{"formula": "diamond cubic Si", "sg": "Fd-3m, cubic", "case": "Hf in an interstitial position, charge 0, spin 1, about C3v symmetry, nucleus: Si with 4 Si at 2.31 to 2.36 Å, 4.83 Å from the atom with the most spin, mean of 3 alike", "xc": "PBEsol on HSE06 geometries", "remark": "the ground state is unsure; sensitive to the k-mesh; the isotropic part lacks core polarization", "isotropic ²⁹Si hyperfine coupling a [MHz]": -10.7, "axial ²⁹Si hyperfine coupling b (A∥ = a + 2b) [MHz]": -0.49}